BaHf(BO₃)₂ (R-3) by DFT (r2SCAN) -> low-frequency dielectric constant 13
CaSnN2 (R-3m) by DFT (r2SCAN) -> low-frequency dielectric constant 21
strontium iron oxide (Sr₂FeO₃) (Immm) by r²SCAN+U and HSE06 -> low-frequency dielectric constant 14
NdPO4 (P6222) by DFT (r2SCAN) -> low-frequency dielectric constant 8; vs experiment: NdPO4 (P21/c): static permittivity = 10.3 (ceramic, microwave frequency)
mercurous perrhenate (HgReO₄) (P2₁/c) by r²SCAN and r²SCAN+rVV10 -> low-frequency dielectric constant 9
lanthanum titanium niobium oxide (LaTiNbO₆) (C2) by DFT (r2SCAN) -> low-frequency dielectric constant 28
ordered Hf₀.₂₅Zr₀.₇₅Se₂ (R-3m) by r²SCAN and r²SCAN+rVV10 -> low-frequency dielectric constant 38
Ti(N3)Cl3 (P-1) by r²SCAN and r²SCAN+rVV10 -> low-frequency dielectric constant 6
barium lanthanum manganese selenide (BaLa₂MnSe₅) (I4/mcm) by r²SCAN+rVV10 and PBEsol+U -> low-frequency dielectric constant 22
Ga₄SnSb₂Te (I-42m) by r²SCAN and r²SCAN+rVV10 -> low-frequency dielectric constant 17
BaAg₂SiTeSe₃ (P1) by r²SCAN and r²SCAN+rVV10 -> low-frequency dielectric constant 13
Ba₆Te₅S (C2/m) by r²SCAN and r²SCAN+rVV10 -> low-frequency dielectric constant 12